DFT results

[PBE0-D3(BJ)/SMD//B3LYP-D4] the aqueous cleavage of the Sc-O bond of ScCl2(H2O)-OSc(OH)2(H2O) (a cluster model of Sc2O3) by OH⁻, 3 further explicit waters, etchant at 1 mol/L, hydrolysis (remark: this method missed its lab check; includes the metal's uptake of water; the metal may hold too few waters; forms with a further bridge, which can be much lower, were left out): free energy of the pre-reaction complex with respect to the isolated reactants at 25 °C = -106.1 kJ/mol, ΔG(separated reactants → TS) at 25 °C for Sc–O rupture = -62.7 kJ/mol, Gibbs free energy change from the separated reactants to the product complex at 25 °C = -78.7 kJ/mol
[LC-ωPBE-D3(BJ)/SMD//B3LYP-D4] aqueous-phase scission of the zirconium–oxygen bond in Zr(OH)₃-OZr(OH)₃ (a molecular model for ZrO₂) by H₃PO₄, explicit solvation +1 H₂O, etchant 1 mol·L⁻¹, initial binding of the incoming group at the metal (remark: this method missed its lab check; includes the metal's uptake of water; the metal may hold too few waters; forms with a further bridge, which can be much lower, were left out): free energy of the pre-reaction complex with respect to the isolated reactants at 25 °C = -44.8 kJ/mol, Gibbs free energy at 25 °C of intermediate Int1 (after the metal binds a new ligand other than water, before bond cleavage) referenced to the infinitely separated reactants = -90.8 kJ/mol, ΔG‡(TS2, H transfer) measured from the separated reactants at 25 °C = -72.9 kJ/mol, ΔG of the second intermediate vs. separated reactants (bond intact, new ligand other than H2O on the metal, 25 °C) = -92.6 kJ/mol, free energy of the Zr–O bond-forming transition state TS3 relative to the isolated reactants at 25 °C = -74.1 kJ/mol, free-energy change from the separated reactants to the third intermediate at 25 °C (scissile bond intact, incoming non-water group coordinated to the metal) = -111.2 kJ/mol
[r2SCAN-D4/SMD//B3LYP-D4] oxidative attack of H₂O₂ on the Si–Ge bond of the SiH₂(GeH₃)–GeH₃ cluster model of SiGe in water, reactants plus 2 explicit H2O, etchant conc. 1 M, multistep oxidative route (remark: this method missed its lab check): free energy of the pre-reaction complex with respect to the isolated reactants at 25 °C = 26.2 kJ/mol, ΔG‡(TS1) relative to separated reactants (Si–O formation + 2 H transfers, 25 °C) = 98.9 kJ/mol, free energy ΔG of the reaction intermediate referenced to infinitely separated reactants (adduct, 25 °C) = 101.8 kJ/mol, Gibbs free energy of TS2 (Ge–O bond formation, Si–Ge and O–O bond cleavage, H transfer) relative to the separated reactants at 25 °C = 88.3 kJ/mol, Gibbs free energy change from the separated reactants to the product complex at 25 °C = -390.5 kJ/mol
[PBE0-D3(BJ)/SMD//B3LYP-D4] Ge–O bond cleavage in Ge(OH)₃-OSiH₃ (a cluster model of SiGe oxide) by H₃PO₄ in aqueous solution, no additional explicit waters, 1 M etchant, associative pathway (remark: this method missed its lab check): free energy of the pre-reaction complex with respect to the isolated reactants at 25 °C = 8.5 kJ/mol, ΔG‡(TS1) vs. separated reactants (Ge–O formation + H transfer, 25 °C) = 42.0 kJ/mol, free energy ΔG of the reaction intermediate referenced to infinitely separated reactants (adduct, 25 °C) = 33.6 kJ/mol, free energy of the second transition state (Ge–O bond breaking) relative to the isolated reactants at 25 °C = 37.2 kJ/mol, Gibbs free energy change from the separated reactants to the product complex at 25 °C = 12.3 kJ/mol